Computed values

PET-MAD-S 1.6 (machine-learned potential) run on Ti2InC (space group P63/mmc) finished: mean atomic volume = 15.0 Å^3/atom